First-principles data

Y impurity in intermetallic AuAl2 (Fm-3m) (chemical potentials bounded by the elemental phases or spontaneous vacancy formation, competing compounds not considered) was studied in RPBE on r2SCAN geometries (remark: the same calculation in r2SCAN missed its lab check; may not be converged with the cell's size; this route is in doubt), where its Q (V_Al mechanism, equilibrium, Au-rich, from the most stable site) equals 1.23 eV and its Q (V_Al mechanism, equilibrium, Al-rich, from the most stable site) equals 1.86 eV.
Ti impurity in intermetallic PtAl2 (Fm-3m) (chemical potentials bounded by the elemental phases or spontaneous vacancy formation, competing compounds not considered) was studied in RPBE on r2SCAN geometries (remark: the same calculation in r2SCAN missed its lab check), where its Q (V_Al mechanism, equilibrium, Pt-rich, from the most stable site) equals 1.75 eV and its Q (V_Al mechanism, equilibrium, Al-rich, from the most stable site) equals 3.07 eV.